First-principles data

Crystal	Theory	Remark	log10 of the pseudo-first-order rate coefficient (s⁻¹) at 200 °C under 100 Pa of the co-reactant	log10 of the pseudo-first-order rate coefficient (s⁻¹) at 300 °C under 100 Pa of the co-reactant	log10 of the pseudo-first-order rate coefficient (s⁻¹) at 400 °C under 100 Pa of the co-reactant
gas-phase reaction SiH2(NEt2)2 + HF → SiH2F(NEt2) + HNEt2	transition-state theory on r2SCAN-D4//PBE0-D3(BJ)	not checked against measurements; the reactants first form a complex; the barrier from the reactants' complex may be much higher	2.7	2.5	2.4